DFT results

Compound; Symmetry; Method; Remark; Net magnetic moment [μB/atom]
LiGd2S3; No. 15; r2SCAN+rVV10; -; 0.00
CsCaFe4P4; No. 123; r²SCAN; -; 0.00
BaPt; Fm-3m; r²SCAN; -; 0.00
Tm4Pt3; No. 148; r²SCAN; 4f moments left out; 0.00
Ag16Ga15AlSe24S8; P1; HSE; -; 0.00
Gd2W4O15; No. 2; r²SCAN; the magnetic order is undecided; 0.00
CaSc5Pd6; No. 65; r²SCAN; -; 0.00
AcSiSe3; No. 14; r2SCAN+rVV10; -; 0.00
HfBeBi; No. 63; r2SCAN+rVV10; -; 0.00
OsSn; No. 198; r²SCAN; -; 0.00
Sc3ZnGa2; Cmcm; r²SCAN; -; 0.18
vanadomalayaite (CaVSiO5); -; r2SCAN+U; the magnetic order is undecided; 0.00
Ca2PCl; No. 166; r²SCAN; -; 0.00
BaCu9Si4; No. 140; r²SCAN; -; 0.00
SrZnAsF; P4/nmm; r²SCAN; -; 0.00
Mg16Sn15O45(NO3); No. 146; r2SCANh; the magnetic order is undecided; 0.01